First-principles data

NaZr2P3O12 (R-3c, No. 167), for T = 300 K by r²SCAN => lattice thermal conductivity 2.1 W/(m K), isotopically pure lattice thermal conductivity 2.1 W/(m K), lattice thermal conductivity in 100 nm grains 1.8 W/(m K), lattice thermal diffusivity 1.1 mm²/s, heat capacity weighted anharmonic linewidth percent of frequency 3.7
Al2Ba2O5 (Imma, No. 74), Cr_Al defect, 4e (0, 0.25, 0.07), under optimal growth conditions for forming this defect by r2SCAN with HSE06 band edges (remark: The perfect crystal gains by a distortion that a defect or a carrier set off in another calculation, so it is probably unstable at 0 K, and these numbers are for the undistorted form) => formation energy with Fermi level in mid gap 0.54 eV
Tl2Pt3 (P63/mmc, No. 194) by r²SCAN => field gradient Vzz (Pt) -13.4 ×10²¹ V/m², field gradient's asymmetry (Pt) 0.67
MnMgF6 (R-3, No. 148) by r2SCAN + SOC => orbital moments (spins along c, Mn) -0.017 μB, orbital moments (spins along a, Mn) -0.017 μB
PtPdIrRu (P4mm, No. 99) by r²SCAN => field gradient Vzz (Ir) 0.36 ×10²¹ V/m², field gradient's asymmetry (Ir) 0.00
Ir5V2Ti (Pbam, No. 55) by r2SCAN + SOC => magnetic anisotropy energy 0.14 meV per magnetic atom
In2ZnIr5B2 (P4/mbm, No. 127), V_Zn^{0} defect, Zn-rich growth conditions by r²SCAN (remark: ends as In on Zn's site beside a vacancy of In) => change of net moment 0.0 μB
tetragonal NbO2(100) with a cubic PbSe(110) overlayer by r2SCAN+rVV10 with HSE06 band edges (remark: this method missed its lab check) => conduction offset (film less substrate) -1.21 eV
Au2SrS2 (I41/amd, No. 141) by r2SCAN+rVV10 => field gradient Vzz (Au) -48.4 ×10²¹ V/m², field gradient's asymmetry (Au) 0.34
Al2FeMn (P4/mmm, No. 123) by r2SCAN + SOC => magnetic anisotropy constant -0.30 MJ/m³, magnetic anisotropy energy -0.049 meV per magnetic atom
BaP8 (P-1, No. 2), electrons in the conduction band by HSE06 + SOC => highest power factor over relaxation time (900 K) 36 ×10¹⁰ W/(m K² s)
Sr3FeC3N3 (P-3, No. 147) by r²SCAN => net moment 0.10 μB/atom
MnOF2 (P-1, No. 2) by r2SCAN+U+rVV10 => effective density of valence states at 300 K 2.2e+21 per cm³, distance to the next valence band of its spin 0.01 eV
Zn2PtIr2MgY3 (Amm2, No. 38), recoil-free γ-ray resonance absorption by iridium-193 by r²SCAN => quadrupole splitting (Ir) 3.19 mm/s, field gradient Vzz (Ir) 20.2 ×10²¹ V/m², field gradient's asymmetry (Ir) 0.37
Sr2InNbO6 (P21/c), W on Nb's site, in the growth that favours it most by r2SCAN with HSE06 band edges => formation energy with Fermi level in mid gap -0.69 eV
ordered BaSe0.75S0.25 (R-3m, No. 166), electrons in the conduction band by HSE06 + SOC => Seebeck coefficient at 300 K (doping 1e+21 per cm³) -26 μV/K